Calculated properties

[PBE+D3(BJ)] Sn2SSeTe2 (#156), Bi_Te defect (site 2 of 2), 12.5% Bi doping: lattice parameter a = 3.946 Å, c-axis length = 12.25 Å, average distance from the dopant site to its 3 nearest neighbors = 2.826 Å, relative variation of the volume per atom = 0.883 %
[LDA] lead dibromide (#156), neutral Va_Br defect (site 2 of 6), 36 atoms/cell (remark: doubtful: the moment doesn't fit the electron count, so bands are partly filled on this k-mesh): total magnetization of the cell = 0.798 Bohr magnetons, maximum local spin moment = 0.234 Bohr magnetons
[PBEsol] Ge2N2O (#36), (010) surface plane, t_film = 5.8 Å: surface formation energy = 1.6 J/m2
[PBE] Zn5S3Te2 (#5), (100) surface plane, t_film = 17.8 Å: ionization potential = 5.2 eV
[PBE] GaAlO3 (#148): lattice parameter a = 4.932 Å, c-axis length = 13.41 Å, density ρ = 5.104 g/cm^3, mean NN distance = 1.899 Å, shortest interatomic distance = 1.890 Å
[PBE] LiYAlSi2 (#44), neutral Va_Li defect, 35-atom cell, chemical potentials of the pure elements: E_f = 1.6 eV
[r2SCAN] CaZn3O4 (#38), N_O defect (next to 2 Ca and 2 Zn), 6.25% N doping: total magnetization of the cell = 1 Bohr magnetons
[r²SCAN+rVV10] manganese monosulfide (#119): calculated largest eigenvalue gap in the neighborhood of the Fermi level = 2.124 eV, calculated energy of the lowest unoccupied state relative to the highest occupied state = 2.124 eV
[r2SCAN] strontium sulphide, slab cut parallel to the (001) plane, thickness ~9 Å, Ca replacing the outermost Sr atoms: electron affinity χ = 2.3 eV
[r2SCAN] ScIn3O6 (#146), Pb_In defect (site 3 of 3), 1/12 substitution (remark: doubtful: it includes the strain energy of another functional's geometry): energy of substitution = 2.6 eV
[PET-OMAD-S (machine-learned potential)] Zr3TiN4 (#123), Cl_N defect (next to 1 Ti and 5 Zr), 1/16 substitution: energy of substitution = 4.0 eV
[PBE+D3(BJ)] dicalcium cuprate, slab cut parallel to the (001) plane, roughly 12 angstroms thick (remark: doubtful): average DOS within approximately ±0.2 eV of the Fermi level = 0.115 states/eV per atom
[HSE06@PBE] rutile stannic oxide (#136), (001) surface plane, t_film = 6.5 Å: calculated direct band gap = 2.210 eV; vs measured: bulk SnO2 (P42/mnm): band gap 3.6 eV (bulk)
[revTPSS] TaC (P63mc), neutral Ta vacancy (site 1 of 2), 32-atom cell, Ta-rich (remark: doubtful: it includes the strain energy of another functional's geometry): E_f = 4.2 eV
[MACE-MPA-0 (machine-learned potential)] Pt2Si3 (#194): atomic volume = 16 Å^3/atom
[PBE] AgSe, slab cut parallel to the (110) plane, roughly 10 angstroms thick: lattice parameter a = 4.218 Å, lattice parameter b = 5.965 Å, mean NN distance = 2.542 Å, thickness between the outermost atoms = 8.848 Å
[PBE] Pd3Pt5Ge4Si4 (#8): atomic volume = 16 Å^3/atom
[PBE] kesterite-type copper zinc tin sulfide, neutral Va_Sn defect, 32 atoms/cell: mean outward NN displacement Δr around the defect = -0.044 Å, largest host-atom relaxation distance = 0.162 Å
[PBE+D3(BJ)] In2TeSe (#160), isolated sheet, 2 ML (remark: doubtful): ionization potential = 5.1 eV
[PBEsol] Cr2In (#139), (110) surface plane, t_film = 10.6 Å: surface formation energy = 1.7 J/m2
[vdW-DF-cx] P-copper tungsten sulfide, isolated sheet, 4 ML: electron affinity χ = 4.4 eV
[PBEsol] FeCo3, (001) film, about 8 Å thick ({111} on the underlying cubic axes), with Mn for the outermost Fe: net magnetization = 1.9 μB per atom
[PET-OMat-S (machine-learned potential)] Ge2SiN4 (#6), Sb_Ge defect (site 2 of 4), 1/8 substitution: energy of substitution = 3.4 eV
[HSE06@PBE] Sr2SeS (#123), (110) surface plane, t_film = 15.5 Å: ionization potential = 5.2 eV
[optB88-vdW] Ni8Al4Bi3Sb (#8): atomic volume = 16 Å^3/atom
[PBEsol] YAl5N6 (P3m1), Pb substituting for Al (site 2 of 5), 1 in 15: total magnetization of the cell = 0.995 Bohr magnetons, maximum local spin moment = 0.174 Bohr magnetons
[RPBE+D3] In2AlPAs2 (#8), (010) surface plane, t_film = 8.4 Å: ionization potential = 5.1 eV
[PET-OMat-S (machine-learned potential)] CrWMo2O12 (#1): atomic volume = 14 Å^3/atom
[PBEsol] V2N (I41/amd), (110) surface, 7.0 Å film: mean NN distance = 1.900 Å, vertical distance between the film's topmost and bottommost nuclei = 5.709 Å, shortest interatomic distance = 1.817 Å
[PBE+D3(BJ)] Cu2Al3 (#12), (010) surface plane, t_film = 13.1 Å (remark: doubtful: it includes the strain energy of another functional's geometry): surface formation energy = 1.6 J/m2
[LDA] alpha-stannous oxide (#129), isolated sheet, 4 ML: cleaving energy = 0.5 J/m2
[PBE] CoFe (Amm2): average DOS within approximately ±0.2 eV of the Fermi level = 0.877 states/eV per atom, degree of spin polarisation around EF = -62.55 %, maximum local spin moment = 2.691 Bohr magnetons; vs measured: Fe0.5Co0.5 (alloy): ordered moment 2.9 μB (for Fe, neutron diffraction)